DFT results

## MoSTe (P-3m1), selenium at the sulfur position (SeS), sublattice concentration 1/8
DFT (LDA) results
remark: doubtful: it includes the strain energy of another functional's geometry
energy of substitution: 0.48 eV

## Hg5S4Te (I-4m2), bismuth at the tellurium position (BiTe), sublattice concentration 1/5
DFT-PBEsol results
energy of substitution: 1.11 eV